Relaxed structures from a DFT study of a neutral Si atom on As's site in clean GaAs(001)-β2(2×4)

They can include metastable forms and reference structures, such as a clean host or a free molecule. Learned potentials proposed many of the starting structures, and made any amorphous part.

A slab (As87Ga76H24Si, net moment 1 μB), relaxed in r2SCAN+rVV10 with the first 56 atoms held:
188
Lattice="15.9741 0 0 0 15.9741 0 0 0 27.5" pbc="T T F"
H 0.833 0 6
H 3.16 0 6
H 7.154 0 6
H 8.82 0 6
H 11.147 0 6
H 15.141 0 6
H 3.16 3.994 6
H 4.827 3.994 6
H 7.154 3.994 6
H 11.147 3.994 6
H 12.814 3.994 6
H 15.141 3.994 6
H 0.833 7.987 6
H 3.16 7.987 6
H 7.154 7.987 6
H 8.82 7.987 6
H 11.147 7.987 6
H 15.141 7.987 6
H 3.16 11.981 6
H 4.827 11.981 6
H 7.154 11.981 6
H 11.147 11.981 6
H 12.814 11.981 6
H 15.141 11.981 6
As 1.997 0 6.994
As 5.99 0 6.994
As 9.984 0 6.994
As 13.977 0 6.994
As 1.997 3.994 6.994
As 5.99 3.994 6.994
As 9.984 3.994 6.994
As 13.977 3.994 6.994
As 1.997 7.987 6.994
As 5.99 7.987 6.994
As 9.984 7.987 6.994
As 13.977 7.987 6.994
As 1.997 11.981 6.994
As 5.99 11.981 6.994
As 9.984 11.981 6.994
As 13.977 11.981 6.994
Ga 1.997 1.997 8.406
Ga 5.99 1.997 8.406
Ga 9.984 1.997 8.406
Ga 13.977 1.997 8.406
Ga 1.997 5.99 8.406
Ga 5.99 5.99 8.406
Ga 9.984 5.99 8.406
Ga 13.977 5.99 8.406
Ga 1.997 9.984 8.406
Ga 5.99 9.984 8.406
Ga 9.984 9.984 8.406
Ga 13.977 9.984 8.406
Ga 1.997 13.977 8.406
Ga 5.99 13.977 8.406
Ga 9.984 13.977 8.406
Ga 13.977 13.977 8.406
As 0.018 2.017 9.819
As 4.007 1.96 9.825
As 8.013 2.022 9.826
As 12.001 1.956 9.82
As 0.019 5.971 9.809
As 4.015 6.027 9.806
As 8.004 5.964 9.806
As 12 6.031 9.81
As 4.007 9.945 9.826
As 12.001 9.943 9.82
As 0.019 10.001 9.819
As 8.012 10.006 9.825
As 0.019 13.958 9.809
As 4.014 14.018 9.805
As 8.003 13.952 9.805
As 11.999 14.02 9.809
Ga 0.085 3.999 11.241
Ga 4.033 4.007 11.194
Ga 12.028 3.999 11.182
Ga 0.04 7.98 11.231
Ga 8.039 7.97 11.222
Ga 0.084 11.987 11.238
Ga 4.029 11.996 11.187
Ga 8.086 11.994 11.248
Ga 12.028 11.988 11.179
Ga 0.041 15.969 11.23
Ga 8.039 15.96 11.221
Ga 8.085 4.006 11.254
Ga 4.081 7.971 11.279
Ga 12.077 7.981 11.286
Ga 4.082 15.962 11.279
Ga 12.078 15.969 11.285
As 2.063 4.027 12.637
As 6.045 3.993 12.593
As 10.081 4.026 12.639
As 14.032 4.012 12.59
As 2.064 12.012 12.635
As 6.044 11.98 12.583
As 10.079 12.012 12.636
As 14.03 11.999 12.587
As 2.05 15.944 12.649
As 10.043 15.943 12.649
As 6.073 0.002 12.674
As 2.051 7.952 12.65
As 6.073 7.977 12.675
As 10.043 7.952 12.65
As 14.059 7.966 12.699
As 14.059 15.96 12.698
Ga 2.092 2.013 13.999
Ga 10.01 2.01 14
Ga 14.038 2.046 14.034
Ga 2.088 9.997 13.992
Ga 6.052 10.013 14.035
Ga 10.015 9.996 13.992
Ga 14.038 10.03 14.024
Ga 6.054 13.943 14.036
Ga 6.054 2.03 14.057
Ga 14.039 5.938 14.105
Ga 2.001 5.972 14.139
Ga 6.054 5.951 14.058
Ga 10.104 5.971 14.139
Ga 14.039 13.93 14.096
Ga 1.996 13.963 14.13
Ga 10.109 13.961 14.131
As 11.996 2.04 15.371
As 0.109 2.051 15.369
As 4.052 2.066 15.441
As 8.055 2.073 15.442
As 0.107 10.031 15.363
As 4.058 10.025 15.431
As 8.047 10.034 15.431
As 11.996 10.019 15.364
As 4.056 13.929 15.446
As 8.05 13.921 15.447
As 4.049 5.917 15.46
As 8.058 5.909 15.46
As 12.11 5.956 15.606
As 15.971 5.951 15.607
As 12.11 13.95 15.597
As 15.97 13.945 15.597
Ga 4.057 0.015 16.742
Ga 8.047 0.014 16.735
Ga 4.055 7.976 16.745
Ga 8.046 7.975 16.736
Ga 12.27 0.121 16.834
Ga 15.809 0.124 16.826
Ga 12.268 8.104 16.834
Ga 15.808 8.108 16.825
Ga 4.11 11.974 16.943
Ga 12.187 3.869 16.998
Ga 15.891 3.871 17.002
Ga 4.176 3.988 17.02
Ga 7.925 3.986 17.028
Ga 12.193 11.858 16.969
Ga 15.888 11.861 16.975
Ga 7.997 11.974 16.952
As 1.964 0.022 18.084
As 6.053 0.022 18.096
As 10.137 0.023 18.084
As 1.961 7.994 18.086
As 6.053 7.965 18.098
As 10.136 7.994 18.085
As 14.042 0.7 18.425
As 2.069 3.979 18.393
As 10.039 3.98 18.393
As 14.041 8.7 18.421
As 2.069 11.967 18.375
As 10.04 11.967 18.379
As 14.038 3.228 18.494
Si 6.052 3.979 18.544
As 14.038 11.226 18.48
As 6.051 11.969 18.485
Ga 2.649 14.115 19.423
Ga 9.457 14.115 19.424
Ga 2.672 1.86 19.482
Ga 9.426 1.863 19.48
Ga 2.648 6.122 19.453
Ga 9.447 6.12 19.45
Ga 2.666 9.843 19.454
Ga 9.436 9.843 19.455
Ga 6.044 1.849 19.729
Ga 6.046 6.12 19.711
Ga 6.052 9.768 19.727
Ga 6.051 14.176 19.71
As 7.973 1.202 21.248
As 4.114 6.755 21.225
As 7.983 6.754 21.224
As 4.108 9.252 21.246
As 7.995 9.251 21.248
As 4.1 14.678 21.221
As 8.003 14.679 21.22
As 4.122 1.201 21.251

A slab (As87Ga76H24Si, net moment 0.4 μB), relaxed in r2SCAN+rVV10 with the first 56 atoms held:
188
Lattice="15.9741 0 0 0 15.9741 0 0 0 27.5" pbc="T T F"
H 0.833 0 6
H 3.16 0 6
H 7.154 0 6
H 8.82 0 6
H 11.147 0 6
H 15.141 0 6
H 3.16 3.994 6
H 4.827 3.994 6
H 7.154 3.994 6
H 11.147 3.994 6
H 12.814 3.994 6
H 15.141 3.994 6
H 0.833 7.987 6
H 3.16 7.987 6
H 7.154 7.987 6
H 8.82 7.987 6
H 11.147 7.987 6
H 15.141 7.987 6
H 3.16 11.981 6
H 4.827 11.981 6
H 7.154 11.981 6
H 11.147 11.981 6
H 12.814 11.981 6
H 15.141 11.981 6
As 1.997 0 6.994
As 5.99 0 6.994
As 9.984 0 6.994
As 13.977 0 6.994
As 1.997 3.994 6.994
As 5.99 3.994 6.994
As 9.984 3.994 6.994
As 13.977 3.994 6.994
As 1.997 7.987 6.994
As 5.99 7.987 6.994
As 9.984 7.987 6.994
As 13.977 7.987 6.994
As 1.997 11.981 6.994
As 5.99 11.981 6.994
As 9.984 11.981 6.994
As 13.977 11.981 6.994
Ga 1.997 1.997 8.406
Ga 5.99 1.997 8.406
Ga 9.984 1.997 8.406
Ga 13.977 1.997 8.406
Ga 1.997 5.99 8.406
Ga 5.99 5.99 8.406
Ga 9.984 5.99 8.406
Ga 13.977 5.99 8.406
Ga 1.997 9.984 8.406
Ga 5.99 9.984 8.406
Ga 9.984 9.984 8.406
Ga 13.977 9.984 8.406
Ga 1.997 13.977 8.406
Ga 5.99 13.977 8.406
Ga 9.984 13.977 8.406
Ga 13.977 13.977 8.406
As 0.018 2.017 9.818
As 4.007 1.96 9.826
As 8.013 2.022 9.826
As 12.001 1.956 9.82
As 0.02 5.971 9.809
As 4.015 6.027 9.806
As 8.004 5.965 9.806
As 12.001 6.031 9.81
As 4.007 9.944 9.826
As 12.001 9.942 9.82
As 0.019 10.001 9.819
As 8.012 10.005 9.825
As 0.019 13.957 9.808
As 4.014 14.018 9.805
As 8.003 13.952 9.805
As 11.999 14.021 9.808
Ga 0.085 3.998 11.24
Ga 4.033 4.007 11.194
Ga 12.028 3.998 11.182
Ga 0.04 7.979 11.231
Ga 8.039 7.971 11.223
Ga 0.084 11.987 11.238
Ga 4.029 11.996 11.187
Ga 8.086 11.995 11.248
Ga 12.028 11.988 11.178
Ga 0.041 15.968 11.229
Ga 8.039 15.96 11.221
Ga 8.084 4.006 11.254
Ga 4.081 7.971 11.28
Ga 12.077 7.98 11.286
Ga 4.082 15.962 11.28
Ga 12.078 15.969 11.286
As 2.063 4.027 12.637
As 6.045 3.993 12.593
As 10.081 4.026 12.639
As 14.032 4.011 12.589
As 2.064 12.012 12.635
As 6.043 11.98 12.584
As 10.078 12.012 12.636
As 14.03 11.999 12.586
As 2.05 15.944 12.65
As 10.043 15.943 12.65
As 6.073 0.002 12.674
As 2.051 7.951 12.651
As 6.073 7.977 12.676
As 10.043 7.952 12.651
As 14.059 7.965 12.699
As 14.059 15.959 12.698
Ga 2.091 2.013 13.999
Ga 10.011 2.011 14
Ga 14.038 2.045 14.033
Ga 2.087 9.997 13.992
Ga 6.052 10.013 14.036
Ga 10.016 9.996 13.992
Ga 14.037 10.029 14.023
Ga 6.054 13.943 14.035
Ga 6.054 2.029 14.056
Ga 14.039 5.936 14.105
Ga 1.999 5.971 14.139
Ga 6.054 5.951 14.058
Ga 10.105 5.971 14.14
Ga 14.039 13.928 14.096
Ga 1.995 13.962 14.13
Ga 10.109 13.961 14.131
As 11.997 2.04 15.371
As 0.109 2.05 15.37
As 4.052 2.066 15.44
As 8.055 2.074 15.442
As 0.106 10.03 15.363
As 4.057 10.025 15.43
As 8.047 10.034 15.431
As 11.997 10.018 15.365
As 4.056 13.93 15.445
As 8.05 13.921 15.447
As 4.049 5.917 15.459
As 8.058 5.908 15.46
As 12.111 5.955 15.607
As 15.97 5.95 15.608
As 12.11 13.949 15.598
As 15.969 13.944 15.598
Ga 4.056 0.016 16.741
Ga 8.048 0.014 16.735
Ga 4.054 7.976 16.743
Ga 8.047 7.975 16.736
Ga 12.272 0.121 16.834
Ga 15.807 0.123 16.825
Ga 12.271 8.104 16.834
Ga 15.805 8.108 16.825
Ga 4.109 11.974 16.943
Ga 12.186 3.868 16.998
Ga 15.89 3.869 17.002
Ga 4.175 3.988 17.019
Ga 7.926 3.986 17.028
Ga 12.194 11.857 16.97
Ga 15.887 11.86 16.976
Ga 7.997 11.974 16.952
As 1.963 0.021 18.083
As 6.053 0.023 18.095
As 10.138 0.022 18.083
As 1.96 7.994 18.085
As 6.052 7.965 18.096
As 10.138 7.993 18.085
As 14.042 0.7 18.427
As 2.068 3.979 18.393
As 10.039 3.98 18.393
As 14.041 8.699 18.424
As 2.068 11.966 18.376
As 10.04 11.966 18.38
As 14.037 3.226 18.495
Si 6.051 3.979 18.544
As 14.038 11.225 18.482
As 6.051 11.969 18.485
Ga 9.446 6.121 19.449
Ga 2.65 14.114 19.422
Ga 9.456 14.115 19.423
Ga 2.67 1.859 19.482
Ga 9.426 1.862 19.479
Ga 2.649 6.122 19.451
Ga 2.666 9.842 19.454
Ga 9.436 9.842 19.455
Ga 6.042 1.85 19.73
Ga 6.043 6.12 19.71
Ga 6.05 9.768 19.727
Ga 6.051 14.177 19.71
As 7.971 1.203 21.247
As 4.114 6.753 21.225
As 7.978 6.752 21.222
As 4.109 9.253 21.247
As 7.991 9.252 21.247
As 4.102 14.677 21.221
As 8 14.678 21.22
As 4.122 1.203 21.251

A slab (As87Ga76H24Si, net moment 1 μB), relaxed in r2SCAN+rVV10 with the first 56 atoms held:
188
Lattice="15.9741 0 0 0 15.9741 0 0 0 27.5" pbc="T T F"
H 0.833 0 6
H 3.16 0 6
H 7.154 0 6
H 8.82 0 6
H 11.147 0 6
H 15.141 0 6
H 3.16 3.994 6
H 4.827 3.994 6
H 7.154 3.994 6
H 11.147 3.994 6
H 12.814 3.994 6
H 15.141 3.994 6
H 0.833 7.987 6
H 3.16 7.987 6
H 7.154 7.987 6
H 8.82 7.987 6
H 11.147 7.987 6
H 15.141 7.987 6
H 3.16 11.981 6
H 4.827 11.981 6
H 7.154 11.981 6
H 11.147 11.981 6
H 12.814 11.981 6
H 15.141 11.981 6
As 1.997 0 6.994
As 5.99 0 6.994
As 9.984 0 6.994
As 13.977 0 6.994
As 1.997 3.994 6.994
As 5.99 3.994 6.994
As 9.984 3.994 6.994
As 13.977 3.994 6.994
As 1.997 7.987 6.994
As 5.99 7.987 6.994
As 9.984 7.987 6.994
As 13.977 7.987 6.994
As 1.997 11.981 6.994
As 5.99 11.981 6.994
As 9.984 11.981 6.994
As 13.977 11.981 6.994
Ga 1.997 1.997 8.406
Ga 5.99 1.997 8.406
Ga 9.984 1.997 8.406
Ga 13.977 1.997 8.406
Ga 1.997 5.99 8.406
Ga 5.99 5.99 8.406
Ga 9.984 5.99 8.406
Ga 13.977 5.99 8.406
Ga 1.997 9.984 8.406
Ga 5.99 9.984 8.406
Ga 9.984 9.984 8.406
Ga 13.977 9.984 8.406
Ga 1.997 13.977 8.406
Ga 5.99 13.977 8.406
Ga 9.984 13.977 8.406
Ga 13.977 13.977 8.406
As 0.019 2.021 9.822
As 4.008 1.957 9.828
As 8.014 2.026 9.829
As 12.001 1.953 9.823
As 0.019 5.963 9.812
As 4.016 6.033 9.807
As 8.004 5.96 9.808
As 12 6.036 9.813
As 4.008 9.944 9.827
As 12.001 9.938 9.824
As 0.019 10.007 9.823
As 8.013 10.011 9.829
As 8.005 13.948 9.809
As 0.019 13.951 9.813
As 4.016 14.017 9.807
As 12 14.023 9.813
Ga 0.101 3.998 11.241
Ga 4.047 4.01 11.183
Ga 12.029 4 11.176
Ga 0.045 7.978 11.223
Ga 8.048 7.971 11.214
Ga 0.097 11.984 11.242
Ga 4.041 11.994 11.186
Ga 12.035 11.986 11.175
Ga 0.048 15.968 11.222
Ga 8.049 15.961 11.214
Ga 8.103 4.008 11.254
Ga 4.097 7.974 11.278
Ga 12.087 7.979 11.291
Ga 8.102 11.994 11.251
Ga 4.1 15.959 11.275
Ga 12.086 15.969 11.288
As 2.081 4.029 12.637
As 6.057 3.993 12.592
As 14.037 4.011 12.587
As 2.061 7.957 12.647
As 2.075 12.009 12.64
As 6.056 11.979 12.589
As 10.091 12.011 12.644
As 14.037 11.997 12.59
As 2.064 15.935 12.644
As 10.09 4.03 12.651
As 6.085 7.981 12.679
As 10.046 7.955 12.655
As 14.07 7.963 12.708
As 10.049 15.943 12.658
As 6.087 15.972 12.679
As 14.069 15.958 12.706
Ga 2.126 2.009 13.972
Ga 6.081 2.029 14.047
Ga 10.016 2.014 14.002
Ga 14.038 2.051 14.025
Ga 6.08 5.953 14.047
Ga 2.098 9.996 13.993
Ga 6.07 10.014 14.04
Ga 10.027 9.998 13.997
Ga 14.043 10.029 14.028
Ga 6.072 13.941 14.039
Ga 14.038 5.929 14.102
Ga 2.023 5.978 14.123
Ga 10.11 5.98 14.143
Ga 14.045 13.926 14.096
Ga 2.013 13.954 14.125
Ga 10.117 13.957 14.133
As 0.137 2.028 15.343
As 4.077 2.047 15.439
As 12.004 2.038 15.385
As 0.116 10.031 15.369
As 4.068 10.029 15.433
As 8.06 10.033 15.445
As 12.005 10.014 15.375
As 4.068 13.921 15.449
As 8.06 2.073 15.46
As 4.073 5.934 15.456
As 8.06 5.911 15.476
As 8.065 13.92 15.463
As 0.014 5.972 15.592
As 12.119 5.967 15.614
As 0.008 13.921 15.597
As 12.12 13.937 15.608
Ga 4.073 -0.002 16.741
Ga 8.085 0.012 16.748
Ga 4.065 7.988 16.748
Ga 12.205 0.101 16.84
Ga 15.868 0.098 16.801
Ga 8.086 7.978 16.752
Ga 15.801 8.117 16.834
Ga 0.121 3.89 16.929
Ga 12.257 8.111 16.857
Ga 4.119 11.971 16.949
Ga 11.91 3.904 17.009
Ga 4.155 3.987 16.963
Ga 8.078 3.989 17.043
Ga 12.2 11.848 16.98
Ga 15.891 11.847 16.991
Ga 8.015 11.971 16.964
As 1.987 0.001 18.098
As 6.07 0.003 18.088
As 14.045 3.108 18.087
As 1.967 8.006 18.087
As 6.067 7.985 18.087
As 10.146 7.989 18.137
As 10.134 0.024 18.156
As 14.062 0.685 18.371
As 2.13 3.979 18.431
As 14.045 8.693 18.44
As 2.081 11.96 18.393
As 10.054 11.962 18.397
As 6.067 3.983 18.525
Si 10.016 3.982 18.503
As 14.044 11.218 18.498
As 6.056 11.966 18.495
Ga 9.453 14.09 19.45
Ga 2.691 1.83 19.488
Ga 9.456 1.898 19.53
Ga 9.482 6.095 19.492
Ga 2.667 6.158 19.455
Ga 2.677 9.839 19.477
Ga 9.437 9.85 19.475
Ga 2.664 14.097 19.451
Ga 6.076 6.2 19.747
Ga 6.055 9.77 19.741
Ga 6.056 14.17 19.72
Ga 6.075 1.772 19.763
As 4.113 14.691 21.244
As 7.989 14.653 21.243
As 4.126 1.224 21.277
As 7.995 1.18 21.279
As 4.116 6.726 21.252
As 8.008 6.771 21.253
As 4.118 9.233 21.268
As 7.983 9.272 21.267

A slab (As87Ga76H24Si, net moment 1 μB), relaxed in r2SCAN+rVV10 with the first 56 atoms held:
188
Lattice="15.9741 0 0 0 15.9741 0 0 0 27.5" pbc="T T F"
H 0.833 0 6
H 3.16 0 6
H 7.154 0 6
H 8.82 0 6
H 11.147 0 6
H 15.141 0 6
H 3.16 3.994 6
H 4.827 3.994 6
H 7.154 3.994 6
H 11.147 3.994 6
H 12.814 3.994 6
H 15.141 3.994 6
H 0.833 7.987 6
H 3.16 7.987 6
H 7.154 7.987 6
H 8.82 7.987 6
H 11.147 7.987 6
H 15.141 7.987 6
H 3.16 11.981 6
H 4.827 11.981 6
H 7.154 11.981 6
H 11.147 11.981 6
H 12.814 11.981 6
H 15.141 11.981 6
As 1.997 0 6.994
As 5.99 0 6.994
As 9.984 0 6.994
As 13.977 0 6.994
As 1.997 3.994 6.994
As 5.99 3.994 6.994
As 9.984 3.994 6.994
As 13.977 3.994 6.994
As 1.997 7.987 6.994
As 5.99 7.987 6.994
As 9.984 7.987 6.994
As 13.977 7.987 6.994
As 1.997 11.981 6.994
As 5.99 11.981 6.994
As 9.984 11.981 6.994
As 13.977 11.981 6.994
Ga 1.997 1.997 8.406
Ga 5.99 1.997 8.406
Ga 9.984 1.997 8.406
Ga 13.977 1.997 8.406
Ga 1.997 5.99 8.406
Ga 5.99 5.99 8.406
Ga 9.984 5.99 8.406
Ga 13.977 5.99 8.406
Ga 1.997 9.984 8.406
Ga 5.99 9.984 8.406
Ga 9.984 9.984 8.406
Ga 13.977 9.984 8.406
Ga 1.997 13.977 8.406
Ga 5.99 13.977 8.406
Ga 9.984 13.977 8.406
Ga 13.977 13.977 8.406
As 0.019 2.021 9.824
As 4.008 1.956 9.827
As 8.013 2.023 9.828
As 12.002 1.954 9.824
As 0.019 5.964 9.813
As 4.015 6.032 9.807
As 8.004 5.959 9.808
As 12 6.037 9.813
As 4.008 9.943 9.828
As 12.001 9.94 9.824
As 0.019 10.007 9.824
As 8.013 10.011 9.829
As 0.019 13.95 9.814
As 8.004 13.948 9.807
As 4.016 14.021 9.806
As 12.001 14.022 9.813
Ga 0.098 3.999 11.244
Ga 4.037 4.007 11.182
Ga 8.102 4.005 11.25
Ga 12.041 4.002 11.176
Ga 0.048 7.979 11.225
Ga 8.049 7.971 11.213
Ga 0.097 11.984 11.245
Ga 4.038 11.997 11.18
Ga 8.102 11.995 11.249
Ga 12.042 11.986 11.177
Ga 0.048 15.966 11.223
Ga 8.048 15.959 11.213
Ga 4.091 7.973 11.279
Ga 12.091 7.981 11.289
Ga 4.092 15.961 11.279
Ga 12.091 15.968 11.287
As 2.077 4.025 12.641
As 6.053 3.989 12.583
As 10.093 4.024 12.641
As 14.04 4.018 12.598
As 2.079 12.017 12.638
As 6.053 11.981 12.584
As 10.092 12.017 12.639
As 14.04 11.991 12.6
As 2.06 7.955 12.654
As 6.085 7.982 12.677
As 10.048 7.955 12.654
As 14.071 7.97 12.708
As 2.06 15.942 12.653
As 10.049 15.941 12.652
As 6.085 15.969 12.679
As 14.071 15.955 12.705
Ga 2.098 2.011 13.993
Ga 6.065 2.028 14.039
Ga 10.033 2.011 13.993
Ga 14.052 2.046 14.026
Ga 6.065 5.947 14.033
Ga 2.098 10.005 13.988
Ga 6.065 10.018 14.035
Ga 10.034 10.004 13.988
Ga 14.052 10.025 14.045
Ga 6.066 13.938 14.039
Ga 14.053 5.948 14.11
Ga 2.008 5.97 14.128
Ga 10.124 5.969 14.129
Ga 14.053 13.924 14.101
Ga 2.005 13.961 14.13
Ga 10.127 13.961 14.13
As 0.121 2.046 15.374
As 4.068 2.043 15.439
As 12.01 2.03 15.375
As 8.063 2.053 15.438
As 8.063 5.921 15.449
As 0.133 10.025 15.379
As 4.07 10.032 15.434
As 8.061 10.042 15.433
As 11.999 10.008 15.381
As 4.07 5.931 15.45
As 4.066 13.921 15.454
As 8.067 13.911 15.454
As 0.018 5.953 15.61
As 12.114 5.958 15.611
As 0.01 13.943 15.608
As 12.122 13.948 15.609
Ga 4.055 -0.001 16.748
Ga 8.078 -0.001 16.736
Ga 4.075 7.985 16.738
Ga 8.057 7.985 16.726
Ga 12.301 0.117 16.836
Ga 15.808 0.122 16.825
Ga 12.222 8.082 16.872
Ga 15.885 8.087 16.859
Ga 12.213 3.868 16.976
Ga 15.895 3.872 16.985
Ga 4.121 3.985 16.959
Ga 8.015 3.985 16.967
Ga 12.199 11.858 16.979
Ga 15.91 11.862 16.987
Ga 4.122 11.97 16.958
Ga 8.013 11.97 16.966
As 1.967 0.011 18.097
As 6.069 0 18.08
As 10.162 0.01 18.095
As 2.018 7.993 18.111
As 6.069 7.986 18.086
As 10.108 7.992 18.108
Si 14.056 8.885 18.179
As 14.058 0.709 18.44
As 2.085 3.976 18.404
As 10.053 3.976 18.406
As 2.09 11.964 18.407
As 10.048 11.964 18.409
As 14.052 3.235 18.497
As 6.066 3.98 18.508
As 14.052 11.282 18.499
As 6.066 11.968 18.508
Ga 2.667 14.116 19.447
Ga 9.467 14.116 19.448
Ga 2.685 1.849 19.474
Ga 9.45 1.849 19.475
Ga 2.685 6.114 19.458
Ga 9.449 6.113 19.459
Ga 2.7 9.845 19.485
Ga 9.435 9.844 19.486
Ga 6.069 1.774 19.746
Ga 6.068 6.192 19.733
Ga 6.068 9.763 19.75
Ga 6.068 14.182 19.728
As 4.124 14.704 21.241
As 8.012 14.704 21.243
As 4.131 1.237 21.264
As 8.006 1.237 21.266
As 4.131 6.714 21.256
As 8.004 6.713 21.259
As 4.138 9.223 21.278
As 7.998 9.223 21.28

A slab (As87Ga76H24Si, net moment 1 μB), relaxed in r2SCAN+rVV10 with the first 56 atoms held:
188
Lattice="15.9741 0 0 0 15.9741 0 0 0 27.5" pbc="T T F"
H 0.833 0 6
H 3.16 0 6
H 7.154 0 6
H 8.82 0 6
H 11.147 0 6
H 15.141 0 6
H 3.16 3.994 6
H 4.827 3.994 6
H 7.154 3.994 6
H 11.147 3.994 6
H 12.814 3.994 6
H 15.141 3.994 6
H 0.833 7.987 6
H 3.16 7.987 6
H 7.154 7.987 6
H 8.82 7.987 6
H 11.147 7.987 6
H 15.141 7.987 6
H 3.16 11.981 6
H 4.827 11.981 6
H 7.154 11.981 6
H 11.147 11.981 6
H 12.814 11.981 6
H 15.141 11.981 6
As 1.997 0 6.994
As 5.99 0 6.994
As 9.984 0 6.994
As 13.977 0 6.994
As 1.997 3.994 6.994
As 5.99 3.994 6.994
As 9.984 3.994 6.994
As 13.977 3.994 6.994
As 1.997 7.987 6.994
As 5.99 7.987 6.994
As 9.984 7.987 6.994
As 13.977 7.987 6.994
As 1.997 11.981 6.994
As 5.99 11.981 6.994
As 9.984 11.981 6.994
As 13.977 11.981 6.994
Ga 1.997 1.997 8.406
Ga 5.99 1.997 8.406
Ga 9.984 1.997 8.406
Ga 13.977 1.997 8.406
Ga 1.997 5.99 8.406
Ga 5.99 5.99 8.406
Ga 9.984 5.99 8.406
Ga 13.977 5.99 8.406
Ga 1.997 9.984 8.406
Ga 5.99 9.984 8.406
Ga 9.984 9.984 8.406
Ga 13.977 9.984 8.406
Ga 1.997 13.977 8.406
Ga 5.99 13.977 8.406
Ga 9.984 13.977 8.406
Ga 13.977 13.977 8.406
As 0.019 2.021 9.824
As 4.008 1.957 9.828
As 8.013 2.025 9.829
As 12.001 1.953 9.824
As 0.019 5.964 9.813
As 4.015 6.033 9.807
As 8.004 5.96 9.808
As 12 6.036 9.813
As 4.008 9.944 9.827
As 12.002 9.938 9.824
As 0.019 10.006 9.824
As 8.013 10.012 9.828
As 8.003 13.945 9.807
As 0.019 13.952 9.813
As 4.016 14.019 9.807
As 12 14.024 9.813
Ga 0.1 3.998 11.244
Ga 4.037 4.009 11.184
Ga 12.039 4.001 11.176
Ga 0.047 7.978 11.225
Ga 8.049 7.972 11.212
Ga 0.099 11.985 11.242
Ga 4.037 11.995 11.184
Ga 12.039 11.987 11.174
Ga 0.046 15.968 11.225
Ga 8.048 15.957 11.21
Ga 8.103 4.007 11.252
Ga 4.092 7.975 11.277
Ga 12.093 7.979 11.29
Ga 8.102 11.994 11.252
Ga 4.092 15.96 11.276
Ga 12.093 15.97 11.289
As 2.077 4.026 12.643
As 6.054 3.994 12.586
As 10.093 4.025 12.643
As 14.04 4.01 12.594
As 2.076 12.012 12.642
As 6.053 11.981 12.587
As 10.094 12.012 12.642
As 14.04 11.999 12.591
As 2.061 15.938 12.649
As 10.047 15.938 12.649
As 2.06 7.955 12.652
As 6.085 7.986 12.676
As 10.048 7.955 12.651
As 14.071 7.961 12.712
As 6.085 15.971 12.676
As 14.071 15.962 12.712
Ga 2.096 2.007 13.988
Ga 6.065 2.03 14.038
Ga 10.035 2.006 13.988
Ga 14.051 2.051 14.043
Ga 6.066 5.955 14.036
Ga 2.097 9.998 13.992
Ga 6.065 10.018 14.039
Ga 10.034 9.998 13.992
Ga 14.052 10.031 14.026
Ga 6.066 13.941 14.038
Ga 14.053 5.927 14.112
Ga 2.007 5.975 14.129
Ga 10.125 5.975 14.129
Ga 14.053 13.927 14.099
Ga 2.005 13.958 14.129
Ga 10.128 13.958 14.129
As 4.068 2.047 15.436
As 11.999 2.042 15.381
As 0.131 2.058 15.38
As 8.063 2.057 15.434
As 0.121 10.034 15.374
As 4.068 10.035 15.438
As 8.063 10.044 15.437
As 12.01 10.019 15.375
As 4.069 5.939 15.452
As 8.064 5.93 15.452
As 4.066 13.925 15.453
As 8.067 13.915 15.452
As 0.019 5.952 15.613
As 12.114 5.957 15.613
As 0.01 13.941 15.607
As 12.122 13.945 15.608
Ga 4.058 0.004 16.745
Ga 8.075 0.004 16.734
Ga 4.057 7.991 16.747
Ga 8.076 7.991 16.736
Ga 12.286 0.117 16.835
Ga 15.823 0.121 16.825
Ga 12.299 8.104 16.834
Ga 15.81 8.108 16.823
Ga 0 3.895 17.026
Ga 12.135 3.89 17.016
Ga 4.137 3.99 16.954
Ga 7.999 3.99 16.962
Ga 12.216 11.856 16.977
Ga 15.892 11.86 16.986
Ga 4.119 11.977 16.957
Ga 8.017 11.977 16.965
As 1.974 0.016 18.101
As 6.069 0.002 18.08
As 10.155 0.015 18.098
As 1.969 8.005 18.098
As 6.07 7.993 18.081
As 10.159 8.005 18.095
Si 14.053 3.062 18.221
As 14.057 0.652 18.439
As 2.129 3.988 18.42
As 10.01 3.987 18.422
As 14.058 8.693 18.437
As 2.082 11.97 18.399
As 10.057 11.97 18.402
As 6.066 3.986 18.513
As 14.052 11.219 18.498
As 6.066 11.973 18.503
Ga 2.667 14.115 19.446
Ga 9.468 14.115 19.447
Ga 2.697 1.848 19.481
Ga 9.438 1.848 19.481
Ga 2.681 6.147 19.453
Ga 9.454 6.146 19.454
Ga 2.685 9.846 19.474
Ga 9.45 9.846 19.474
Ga 6.069 1.775 19.747
Ga 6.069 6.204 19.731
Ga 6.069 9.771 19.743
Ga 6.068 14.182 19.726
As 4.125 14.699 21.242
As 8.011 14.699 21.244
As 4.136 1.232 21.272
As 8.001 1.232 21.274
As 4.129 6.733 21.251
As 8.007 6.733 21.253
As 4.133 9.24 21.265
As 8.004 9.24 21.267
